DFT results

| Compound | Space group | Case | Functional | Remark | Result |
|---|---|---|---|---|---|
| LiTaO3 (lithium tantalate) | R-3c, #167 | - | DFT-PBEsol | without LO-TO splitting | maximum zone-center phonon frequency (no LO-TO splitting) 904 cm⁻¹ |
| HfGe2SiO8 | Pm, #6 | - | DFT-PBEsol | - | shortest Hf nearest-neighbour distance 2.011 Å; maximum first-shell bond length around hafnium 2.103 Å |
| MoTi2N3 (molybdenum titanium nitride) | P-3m1, #164 | - | PET-MAD-S 1.6 (machine-learned potential) | - | bulk modulus B_0 270 GPa |
| Sc3Al2InN6 (scandium aluminum indium nitride) | C2/m, #12 | (001)-plane biaxial strain: +3% | DFT-PBEsol | - | ΔE vs. the undeformed cell 24.19 meV/atom; ⟨σ_∥⟩ (tension positive) 11.45 GPa |